Computed values

[r2SCAN, of the electrons alone] CsAgTa2O6 in R3m: RI = 2.285, optical anisotropy Δn = 0.076
[DFT (r2SCAN)] Li5NdB16O28 in P1: formation energy from the elements = -2.63 eV/atom